Simulation summary

epsilon-TaN (P-62m, No. 189), (10-10) surface, 16.6 Å thin film | PET-OMAD-S (machine-learned potential) | surface energy γ: 2.49 J/m2
CSi4 (C2/m, No. 12), (110) surface, 9.5 Å thin film | GGA-PBE | surface energy γ: 1.01 J/m2
In2CO (P-6m2), (11-20) surface, 3.9 Å film | PET-OMAD-S (machine-learned potential) | surface energy γ: 0.79 J/m2
NbMo5 (P2/m, No. 10), (100) surface, 11.0 Å thin film | PET-MAD-S 1.6 (machine-learned potential) | surface energy γ: 3.19 J/m2
PbSiGe2 (P3m1, No. 156), (11-20) surface, 8.5 Å thin film | r2SCAN+SOC (remark: doubtful: it includes the strain energy of another functional's geometry) | surface energy γ: 0.63 J/m2
rock-salt ScN (Fm-3m), (110) surface, 9.6 Å film | CHGNet 0.3.0 (machine-learned potential) | surface energy γ: 1.50 J/m2
HfTiTaN3 (P3m1, No. 156), (11-20) surface, 7.7 Å thin film | r²SCAN (remark: doubtful: it includes the strain energy of another functional's geometry) | surface energy γ: 2.65 J/m2
MnRuP2 (Pmn21, No. 31), (100) surface, 5.9 Å thin film | MACE-MPA-0 (machine-learned potential) | surface energy γ: 1.52 J/m2
Pb2SSe (P3m1, No. 156), (11-20) surface, 8.4 Å thin film | PET-MAD-S 1.6 (machine-learned potential) | surface energy γ: 0.31 J/m2
LiI (Fm-3m), (001) surface, 8.9 Å film | DFT-LDA (remark: doubtful: it includes the strain energy of another functional's geometry) | surface energy γ: 0.19 J/m2
InBi (P4/nmm, No. 129), (100) surface, 9.8 Å thin film | DFT-LDA | surface energy γ: 0.58 J/m2
baddeleyite (ZrO2), (010) surface, 7.8 Å thin film | rigid-ion Morse (force field) | surface energy γ: 3.83 J/m2 [experiment: ZrO2 (monoclinic, P21/c): mean surface energy = 3.4 J/m² (surface enthalpy, anhydrous surface, averaged over facets, calorimetry on nanoparticles)]
ScInN2 (P3m1, No. 156), (11-20) surface, 3.5 Å thin film | GGA-PBE (remark: doubtful: it includes the strain energy of another functional's geometry) | surface energy γ: 1.31 J/m2
Heusler Ni2MnSn (Fm-3m), (110) surface, 6.4 Å film | MACE-MPA-0 (machine-learned potential) | surface energy γ: 1.26 J/m2
orthorhombic BaF2 (Pnma), (001) surface, 12.0 Å film | GGA-PBE | surface energy γ: 0.36 J/m2 [experiment: BaF2 (Fm-3m): surface energy = 0.28 J/m² (single crystal, solid-vapour)]
L12 MnNi3 (Pm-3m), (111) surface, 6.1 Å film | DFT-LDA (remark: doubtful: it includes the strain energy of another functional's geometry) | surface energy γ: 3.06 J/m2
rutile TiO2 (P42/mnm), (001) surface, 7.4 Å film | SevenNet-l3i5 (machine-learned potential) | surface energy γ: 1.51 J/m2 [experiment: TiO2 (rutile, P42/mnm): mean surface energy = 2.2 J/m² (anhydrous surface)]
B1 SrTe, (110) surface, 7.0 Å thin film | vdW-DF (remark: doubtful: it includes the strain energy of another functional's geometry) | surface energy γ: 0.74 J/m2
CoNiGeSi (Pmm2), (110) surface, 6.7 Å film | GGA-PBEsol | surface energy γ: 1.26 J/m2
LaB6 (Pm-3m, No. 221), (111) surface, 11.9 Å thin film | GGA-PBEsol | surface energy γ: 1.80 J/m2
FeVSi2 (P21, No. 4), (100) surface, 13.7 Å thin film | GGA-PBE (remark: doubtful: it includes the strain energy of another functional's geometry) | surface energy γ: 2.30 J/m2
Ta3Cu (Pm-3m, No. 221), (111) surface, 4.6 Å thin film | PW91 (remark: doubtful: it includes the strain energy of another functional's geometry) | surface energy γ: 2.43 J/m2
CdSiCTe (R3m), (11-20) surface, 3.9 Å film | r²SCAN | surface energy γ: 0.41 J/m2
TiSnO4 (I-4m2, No. 119), (100) surface, 3.9 Å thin film | rigid-ion Morse (force field) | surface energy γ: 1.59 J/m2
wurtzite GaAs (P63mc, No. 186), (11-20) surface, 12.0 Å thin film | SevenNet-0 (machine-learned potential) | surface energy γ: 0.49 J/m2 [experiment: GaAs (F-43m): surface energy = 0.76 J/m² ((110) face, fracture surface energy)]
anatase HfO2, (001) surface, 13.2 Å thin film | SevenNet-0 (machine-learned potential) | surface energy γ: 1.26 J/m2
CsCl-type LaZn (Pm-3m), (110) surface, 13.3 Å film | PBE+D4 (remark: doubtful: it includes the strain energy of another functional's geometry) | surface energy γ: 0.95 J/m2
corundum-type In2O3, (0001) surface, 9.7 Å thin film | GGA-PBEsol | surface energy γ: 1.21 J/m2
Hf2CN (Pmmn), (010) surface, 4.6 Å film | GGA-PBE | surface energy γ: 1.77 J/m2
Pt2GeSi (Pmn21, No. 31), (100) surface, 5.4 Å thin film | GGA-PBE (remark: doubtful: it includes the strain energy of another functional's geometry) | surface energy γ: 1.40 J/m2
Ga4PAsSb2 (Cm), (010) surface, 8.3 Å film | GGA-PBEsol | surface energy γ: 0.59 J/m2
VWCN (R3m), (11-20) surface, 7.5 Å film | MACE-MPA-0 (machine-learned potential) | surface energy γ: 2.02 J/m2